Simulation summary

NaBiTi2O6 (space group I4mm) / DD-RSH-CAM with spin-orbit coupling / calculated DD-RSH-CAM Eg(min. direct) − Eg(fundamental) 0.41 eV